{"formula": "ZnBe₃Te₄", "sg": "P-43m, #215", "case": "hole carriers", "xc": "HSE06 + SOC", "absolute Seebeck coefficient S(T = 600 K) at doping level N = 1e+18 cm⁻³ [μV/K]": 542, "absolute Seebeck coefficient S(T = 600 K) at doping level N = 1e+19 cm⁻³ [μV/K]": 345, "absolute Seebeck coefficient S(T = 600 K) at doping level N = 1e+20 cm⁻³ [μV/K]": 164, "absolute Seebeck coefficient S(T = 600 K) at doping level N = 1e+21 cm⁻³ [μV/K]": 54}
{"formula": "CuSbSe₃", "sg": "Cmc2₁, #36", "xc": "r²SCAN+rVV10", "remark": "has imaginary modes", "most negative phonon frequency [cm^-1]": -10, "highest phonon frequency ω_max [cm^-1]": 243}